Simulation summary

Q: What does HISS give for Ge2 Ni1 Ru1 Sr1 (No. 119)?
A: The volume is 18.2 Å³/atom.

Q: What does HSE06 hybrid DFT give for Li1 Sc1 Se4 Zn2 (No. 121)?
A: The density is 4.209 g/cm³, the mean distance to the nearest neighbour is 2.502 Å, the lattice constant a is 5.780 Å, the lattice constant c is 11.78 Å and the mean distance from the Sc site to its 4 nearest neighbours is 2.570 Å.

Q: What does optB88-vdW give for Au1 Cu2 In1 (No. 119)?
A: The formation energy is -0.03 eV/atom.

Q: What does r2SCAN+rVV10 give for Br2 Pt1 S1 (No. 11) (-2% equibiaxial strain in (100))?
A: The longest distance from Pt to its first shell of neighbours is 2.506 Å and the strain normal to the (100) plane is 2.374 %.

Task: estimate the BEEF-vdW result for GaAt3 (C2/m).
Answer: volume 45.2 Å³/atom

Q: What does r2SCAN meta-GGA give for Ge3 Si2 Sn1 (No. 156) (-1.5% equibiaxial strain in (0001))?
A: The volume is 23.2 Å³/atom.

Q: What does r2SCAN meta-GGA give for Au2 Hg1 S3 Sn1 Te1 (No. 8)?
A: The volume is 27.1 Å³/atom.

Q: What does AM05 give for zinc hexafluorostannate (No. 148) (remark: doubtful: it relaxed to a cell whose proportions differ from the given one's by over 8%; without LO-TO splitting)?
A: The highest zone-center phonon is 569 cm-1.

Q: What does HSE06 hybrid DFT give for Ba2SnPbO6 (C2/m) (-1% uniaxial strain along [100]) (remark: without LO-TO splitting)?
A: The highest zone-center phonon is 722 cm-1.

Task: estimate the AM05 result for RbSbO2 (C2/c).
Answer: volume 21.4 Å³/atom

Q: What does HSE06 hybrid DFT give for Ba1 Nb2 O8 Ti1 (No. 164) (ε_[11-20] = -3%, uniaxial)?
A: The calculated smallest direct gap is 4.497 eV.

Q: What does SevenNet-l3i5 (machine-learned potential) give for Ac1 Cs1 F4 (No. 123) (ε_[001] = +1%, uniaxial)?
A: The volume is 21.6 Å³/atom.

Task: estimate the CAM-B3LYP result for SnZrI4Cl2 (P-1).
Answer: transverse speed of sound in a polycrystal 1.370 km/s and elastic Debye temperature 131.3 K

Q: What does r2SCAN meta-GGA give for sodium peroxide (No. 194) (at 4.5 gigapascals)?
A: The change in volume is -7.322 %.

Task: estimate the rev-vdW-DF2 result for Cu1 Nb6 Ni2 Pt3 (No. 12).
Answer: density of states within about 0.4 eV of the Fermi level 0.698 states/eV per atom

Task: estimate the DFT (PBEsol) result for ordered PbZr0.5Ti0.5O3 (No. 8) (-1.5% equibiaxial strain in (010)).
Answer: energy relative to the unstrained cell 4.436 meV/atom and mean in-plane stress, positive in tension -3.573 GPa